At the LAK level, AlGa2P3O12 [C2, monoclinic] (remark: doubtful: it includes the strain energy of another functional's geometry) shows an energy of mixing from GaPO4 and AlPO4 in the P3121 structure of 0.475 meV/atom.

At the PBE level, Al2GaP3O12 [C2, monoclinic] shows an energy of mixing from GaPO4 and AlPO4 in the P3121 structure of 0.427 meV/atom.